First-principles data

tetragonal La2CoVS6 (P4/mmm) / DFT-PBEsol / calculated energy gap 0.00 eV
tetragonal ordered Sc0.5Al0.5N (P4/mmm) / B3LYP / calculated energy gap 2.29 eV
WSe3 (P6/mmm) / AM05 / calculated energy gap 0.00 eV
trigonal AlSb2AsTe5 (P3m1) / r2SCAN+rVV10 / calculated energy gap 0.00 eV
K5SeCl3 (P-62m) / HSE06@PBE / calculated energy gap 1.66 eV
monoclinic Li2TeO3 (Cc), +1% equibiaxial strain in (100), other strain components zero / DFT-PBE / calculated energy gap 2.75 eV
orthorhombic Sn2NF (Pmn21), under uniaxial strain of -3% in the [100] direction / GW (G₀W₀@PBE) / calculated energy gap 0.31 eV
orthorhombic SnPt3S4 (Pmmm) / DFT (LDA) / calculated energy gap 0.00 eV